- copper indium oxide(11-20) surface [No. 156], thickness t = 3.4 Å: DFT (PBEsol) mean distance to the nearest neighbour 1.946 Å, distance between the film's outermost nuclei 2.223 Å, shortest distance between two atoms 1.868 Å
- tungsten mononitride(11-20) surface [No. 186], thickness t = 7.2 Å: DFT (PBEsol) mean distance to the nearest neighbour 1.981 Å, distance between the film's outermost nuclei 6.032 Å, shortest distance between two atoms 1.930 Å
- GaIn3Se4, free-standing 2D crystal: DFT (PBEsol) mean distance to the nearest neighbour 2.568 Å, height between the outermost atoms 5.328 Å, lattice constant a 3.928 Å, lattice constant b 6.814 Å, mean distance from In to its 4 nearest neighbours 2.653 Å, mean distance from Ga to its 4 nearest neighbours 2.523 Å
- ReWSe4 [No. 2], free-standing 2D crystal, layer number N = 1: PBE+D3(BJ) mean distance to the nearest neighbour 2.520 Å, height between the outermost atoms 3.824 Å, lattice constant a 6.604 Å, lattice constant b 6.700 Å
- Si3CGe2 [Imm2], (100) surface, 5.5 Å film: DFT (PBE) mean distance to the nearest neighbour 2.069 Å, distance between the film's outermost nuclei 4.593 Å, shortest distance between two atoms 1.807 Å
- C54 titanium disilicide(100) surface [No. 70], thickness t = 6.0 Å: DFT (PBE) mean distance to the nearest neighbour 2.495 Å, distance between the film's outermost nuclei 4.778 Å, shortest distance between two atoms 2.462 Å
- WMoTe4, free-standing 2D crystal: DFT (PBEsol) mean distance to the nearest neighbour 2.734 Å, height between the outermost atoms 4.169 Å, mean distance from Mo to its 8 nearest neighbours 2.775 Å, mean distance from W to its 8 nearest neighbours 2.774 Å
- SnPbTe2(110) surface [No. 123], thickness t = 19.4 Å: DFT (PBE) mean distance to the nearest neighbour 3.116 Å, distance between the film's outermost nuclei 16.50 Å, shortest distance between two atoms 3.029 Å
- Sb2Te3 [R-3m], sheet, 3 layers: PBE+D3(BJ) mean distance to the nearest neighbour 3.023 Å, height between the outermost atoms 27.40 Å, mean spacing of the layers 10.02 Å
- Li2TaNbO6 [Amm2], (010) surface, 13.1 Å film: DFT (PBEsol) mean distance to the nearest neighbour 1.886 Å, distance between the film's outermost nuclei 12.52 Å, shortest distance between two atoms 1.772 Å
- Al3Ni2Pt(100) surface [No. 65], thickness t = 6.2 Å: DFT (PBEsol) mean distance to the nearest neighbour 2.473 Å, distance between the film's outermost nuclei 4.376 Å, shortest distance between two atoms 2.417 Å
- TaTiO4 [Cmmm], (010) surface, 3.4 Å film: DFT (PBE) mean distance to the nearest neighbour 1.969 Å, distance between the film's outermost nuclei 2.552 Å, shortest distance between two atoms 1.961 Å